First-principles data

formula & symmetry & functional & result \\
\hline
hexagonal Ba$_2$Ag$_6$Zn$_3$ & P$\bar{6}$2m, hexagonal & r²SCAN & avg. Bader charge (Ba) 1.25 e; avg. Bader charge (Ag) -0.37 e; avg. Bader charge (Zn) -0.10 e \\
AgNbO3 & R3c & r²SCAN & Pugh ratio (K/G) 4.16; longitudinal sound velocity v$_L$ 5.34 km/s; sound velocity v$_T$ (shear mode) 2.28 km/s; average sound velocity 2.58 km/s; Debye temperature 333 K; κ$_L$,min 1.0 W/m-K \\